Computed values

Compound; Space group; Case; Functional; Remark; Result
Al3PAs2; I-4m2; -; DFT-PBE; -; calculated VBM–CBM gap 1.49 eV
MoReS3Se; No. 156; -; DFT-PBE; doubtful: it includes the strain energy of another functional's geometry; enthalpy of formation -0.54 eV per atom
cesium lithium indium chloride (Cs2LiInCl6); No. 225; at 1.5 GPa; LDA (VWN); -; calculated VBM–CBM gap 2.57 eV
Zn3MoN4; Pmc21; -; DFT-PBEsol; -; CBM effective mass 0.85 m_e
cobalt ruthenium nickel silicide (CoRuNi2Si4); No. 6; -; MACE-MPA-0 (machine-learned potential); -; enthalpy of formation -0.52 eV per atom
BaBrClO6; No. 9; +2.4% biaxial strain parallel to (010); PBE+D3; doubtful; CBM effective mass 1.73 m_e
Cd3HgSe4; Pm; -; PBE+D3(BJ); -; calculated E_g^dir 0.149 eV
zirconium chromium molybdenum nitride (ZrCr2MoN4); No. 156; P3m1 atomic arrangement with 12% mixed pairs; DFT-PBEsol; "not the ground state; doubtful: the run may have ended in a false, metastable or unconverged electronic or spin state"; density of electronic states g(E) within roughly 0.4 eV on either side of the Fermi level 0.587 states/eV per atom